Simulation summary

Calculations on gaseous GeCl2(py) (name: dichloro(pyridine)germanium) with binary-encounter-Bethe (BEB) theory on G0W0 levels//ωB97X-D3(BJ) (remark: not checked against measurements) yield an electron energy E_max at peak ionization cross section of 68 eV.
With PBEsol, we obtain for the isolated Ag adatom on Os(0001) at an A step (square microfacet) (remark: the same calculation in r2SCAN+rVV10 missed its lab check on barriers) an upper-terrace diffusion barrier (hopping) of 0.104 eV, a step-edge diffusion barrier (hopping along the step's foot) of 0.411 eV, a step-descent barrier by hopping, from the upper step edge of 0.213 eV and a Schwoebel barrier for hopping over the step edge (descent saddle less terrace saddle) of 0.058 eV.
With r²SCAN molecular dynamics, we obtain for one impact of a neutral 25 eV Ar atom on β-Si3N4(0001), 6.0 nm⁻² NH2 + 6.0 nm⁻² NH, + 5.3 nm⁻² HCl (incident along the normal, on a line that passes 1.56 Å from Cl 2.5 Å above the top and 0.60 Å from H 0.7 Å above the top, slab at 0 K, depths below the host's highest atom, negative above it) (remark: one trajectory, not a mean) a projectile kinetic energy at 426.2 fs of 1.32 eV.
Calculations on a substitutional tungsten dopant (WC) in carbon (Fd-3m) (defect charge 0, spin quantum number 1, point symmetry close to -43m (Td)) with PBEsol on HSE06 geometries yield a total spin population on the C atoms of 0.76 electrons and a total spin population on the W atoms of 1.24 electrons.
With transition-state theory on r²SCAN+rVV10, we obtain for a stepped Pt(100) surface with a single Bi adatom at a close-packed step (remark: this method missed its lab check on barriers; the program warned about an electronic state) a hopping rate per path for step descent at 25 °C of 2.5e-08 s⁻¹, a hopping rate per path for step descent at 100 °C of 0.00024 s⁻¹, a hopping rate per path for step descent at 250 °C of 8.6 s⁻¹ and a hopping rate per path for step descent at 400 °C of 2800 s⁻¹.
With optB88-vdW on rev-vdW-DF2 geometries, we obtain for an ordered monolayer of the alkyne C10H18 (R-C≡CH → RCC* + ½ H2, R = octyl) on bare Al(111) (4.15 molecules per nm², 2 per cell) (remark: not checked against measurements; a thicker slab binds a little more weakly) a reaction energy per molecule relative to the uncoated surface and gas-phase molecules (negative = favorable) of -1.43 eV.
Calculations on Ir(EtCp)(chd) adsorbed on Ir(111) precovered with 3.7 NH per nm² (1.61 nm² cell, chd: 1,3-cyclohexadiene) with rev-vdW-DF2 (remark: this method missed its lab check on clean surfaces; the layer has a lower arrangement that the search missed; the search may have missed a lower arrangement of the layer; it binds differently on the clean surface) yield a weakening of adsorption relative to the clean surface (positive if weaker) of 0.35 eV.
Calculations on the aqueous conversion of [Au(C2H6NO)(H2O)2]²⁺ (square planar, singlet, ligand bound by 1 alcohol O and 1 amine N) to [Au(C2H7NO)(OH)(H2O)]²⁺ (square planar, singlet, ligand bound by 1 alcohol OH and 1 amine N, protonated at coordinated alcohol O) (balanced by liquid water; ligand, in any protonation state: ethanolamine) with ωB97M-V/SMD//B3LYP-D4 with no outer waters (remark: not checked against measurements) yield a Gibbs energy change under standard-state conditions at 25 °C of 5.0 kJ/mol.
With RPBE, we obtain for O diffusion along the Σ17 (530)[001] symmetric tilt grain boundary in bcc Mo (remark: the same calculation in r2SCAN missed its lab check) an energy of substitutional O relative to the lowest-energy O configuration there of 0.86 eV and an energy penalty for interstitial occupancy by O relative to its most stable state there of 0.00 eV.
With r²SCAN, we obtain for a vacancy of N in Si2N2O (Cmc21) (charge +3) (remark: such values missed their lab check; metastable, as the same atoms form a lower defect; a lower, rearranged state exists; the frozen core may make Si's shifts 10 to 20% too large) an initial-state shift in Si 2p core-electron binding energy (ΔCEBE) from its perfect-crystal value, for a single atom 2.2 Å from the defect center of 2.93 eV, a Si 2p binding-energy shift from the defect-free crystal in the initial-state approximation (average of 2 atoms 2.7 Å from the defect center) of 2.58 eV, an initial-state shift in Si 2p core-electron binding energy (ΔCEBE) from its perfect-crystal value, for a single atom 3.2 Å from the defect center of 1.53 eV, an initial-state shift in Si 2p core-electron binding energy (ΔCEBE) from its perfect-crystal value, for a single atom 3.3 Å from the defect center of 1.81 eV and an initial-state shift in Si 2p core-electron binding energy (ΔCEBE) from its perfect-crystal value, for a single atom 3.5 Å from the defect center of 1.86 eV.
With r²SCAN+rVV10 with HSE06 band edges, we obtain for substitutional iridium on the indium site (IrIn) in zinc-blende indium(III) antimonide (F-43m) (optimal growth conditions for doping, Ir at -0.71 eV and In at -0.12 eV on a chemical-potential scale where the pure elements are 0) (remark: an unsure finite-size correction; not checked against measurements) a defect formation energy at the valence band maximum (q = +1) of 2.41 eV, a defect formation energy at the valence band maximum (q = 0) of 2.64 eV, a defect formation energy at the valence band maximum (q = -1) of 3.26 eV, a defect formation energy at the valence band maximum (q = -2) of 4.19 eV and a ΔHf (EF = E_VBM + Eg/2) of 2.59 eV.
With RPBE at r²SCAN's lattice, we obtain for substitutional aluminum on the silicon site neighboring substitutional boron on the carbon site (AlSi–BC) in 4H-carborundum (4H structure, net charge +4, C3v-symmetric geometry) a mean B–C distance (defect B to 4 C neighbours) of 1.760 Å.
Calculations on an O atom (bonded to 2 In and 1 Zn; to 2 In and 2 Zn without the defect; 3.16 Å from the defect) at interstitial H (charge -1; as H on metal; nearest metals Zn at 1.7 Å, In at 1.9 Å, In at 2.8 Å, Zn at 2.8 Å and Zn at 2.9 Å) in amorphous oxide of In and Zn in the atomic ratio 1:5 with HSE06 on r²SCAN geometries (remark: such values missed their lab check; a learned potential made the glass; usually not the lowest form at this charge) yield a ¹⁷O quadrupolar coupling constant C_Q of 2.38 MHz.
With r²SCAN, we obtain for an O atom (bonded to 3 In and 1 Zn; to 3 In and 2 Zn without the defect; 2.86 Å from the defect) at an O vacancy holding one H (charge -1; as H on metal; the missing O was bonded to 3 In and 2 Zn; nearest metals In at 1.8 Å, Zn at 2.1 Å, In at 2.3 Å, In at 2.8 Å and Zn at 2.9 Å) in amorphous oxide of In and Zn in the atomic ratio 1:2 (remark: such values missed their lab check; a learned potential made the glass; it may ionize in a larger cell; metals trap two of the electrons, and in HSE06 such forms are almost never as stable as charge +1) a ¹⁷O quadrupolar coupling constant C_Q of 1.76 MHz and an electric field gradient asymmetry parameter of 0.29.
With PBEsol, we obtain for tetragonal (P42/nmc) HfO2 with Si on 6.25% of the cation sites and Ti on 6.25% of the cation sites (stress-free, one quasi-random Hf28Si2Ti2O64 cell) (remark: not checked against measurements; the tetragonal cell is distorted, and is tetragonal only on average) a calculated E_gap (counting any defect levels) of 2.98 eV.
Calculations on an In atom (bonded to 5 O; 3.71 Å from the defect) at an O vacancy holding one H (charge +1; as H on metal; the missing O was bonded to 4 In; nearest metals In at 1.9 Å, In at 2.1 Å, In at 2.4 Å, In at 2.6 Å and In at 3.3 Å) in amorphous oxide of In and Zn in the atomic ratio 2:1 with HSE06 on r²SCAN geometries (remark: such values missed their lab check, which had only other elements; a learned potential made the glass) yield a quadrupole coupling constant C_Q of ¹¹⁵In of -190 MHz.
With BEEF-vdW on rescaled rev-vdW-DF2 geometries, we obtain for P at a subsurface interstitial site of Si-terminated TaSi2(10-12) (P in its lowest-energy position at 2.15–4.3 Å depth, 1.0 atoms nm⁻²) (remark: the same calculation in rev-vdW-DF2 missed its lab check on pure metals; metastable, as a structure with a displaced host atom lies over 1 eV lower) a solution energy of phosphorus with respect to gaseous PH3 less 3/2 H2 (exothermic negative) of 3.80 eV and an energy with respect to surface-adsorbed P of 5.18 eV.
With binary-encounter-Bethe (BEB) theory on Hartree-Fock orbitals with an ωB97M-V threshold, we obtain for gaseous B(NH2)(NHtBu)2 (name: aminobis(tert-butylamino)borane) (remark: this method missed its lab check) a peak electron-impact TICS of 29.7 Å².
Calculations on an O atom (bonded to 1 In, 2 Ga and 1 Zn at 1.84 to 2.29 Å) in amorphous In-Ga-Zn oxide (In:Ga:Zn = 2:3:1) (defect-free, quenched sample 8) with r²SCAN with semicore states (remark: such values missed their lab check; a learned potential made the glass) yield a ¹⁷O quadrupolar coupling constant C_Q of 3.34 MHz.
Calculations on the addition channel of the gas-phase CrO2Cl2 + NH3 reaction leading to CrO(NH2)(OH)Cl2 with ωB97X-D3(BJ) (remark: spin-contaminated; hybrids probably favor this open-shell state too much) yield a r(Cr–N) for the bond formed in the product of 1.98 Å and a Mayer's bond order for the new chromium-nitrogen bond in the reaction product of 0.61.
With HSE06, we obtain for Mn on Al's site in wurtzite AlN (P63mc) (charge +2, spin 1, about C3v symmetry, nucleus: Mn with 4 N at 1.80 to 1.81 Å, part of the defect and with the most spin) (remark: transition-metal guests' couplings missed their lab check; the orbital term is left out, and may be large) a ⁵⁵Mn isotropic hyperfine coupling constant of -73.5 MHz and an A_aniso(⁵⁵Mn) (A∥ = A_iso + 2A_aniso) of 9.33 MHz.
With LAK on r²SCAN geometries, we obtain for an O atom (bonded to 3 In; 2.92 Å from the defect) at an O vacancy holding one H (charge +1; as H on metal; the missing O was bonded to 3 Ga; nearest metals Ga at 1.7 Å, Ga at 1.9 Å, Ga at 2.2 Å, In at 3.2 Å and Ga at 3.7 Å) in amorphous oxide of In and Ga in the atomic ratio 1:2 (remark: such values missed their lab check; a learned potential made the glass; includes a lasting rearrangement of the glass) a ¹⁷O quadrupolar coupling constant C_Q of 5.24 MHz.
With HSE06, we obtain for substitutional titanium on the zirconium site (TiZr) in monoclinic zirconium oxide (charge -1, spin 1/2, about C1 symmetry, nucleus: Zr with 7 O at 2.08 to 2.27 Å, 3.45 Å from the atom with the most spin) (remark: not checked against measurements) an e²qQ/h (⁹¹Zr) of -18.5 MHz and an asymmetry parameter η of 0.28.
Calculations on an individual bismuth atom on otherwise adsorbate-free NiSi(010) (Pnma indexing, smallest lattice constant b) with transition-state theory on RPBE with r²SCAN+rVV10's prefactor (remark: the same calculation in r2SCAN+rVV10 missed its lab check on barriers; probably depends on the cell's size; the thin slab distorts; the surface is metastable, as it has a lower form) yield a single-path hopping rate in the most favorable direction at 25 °C of 130000 s⁻¹, a single-path hopping rate in the most favorable direction at 100 °C of 3.3e+06 s⁻¹, a single-path hopping rate in the most favorable direction at 250 °C of 1.3e+08 s⁻¹ and a single-path hopping rate in the most favorable direction at 400 °C of 1e+09 s⁻¹.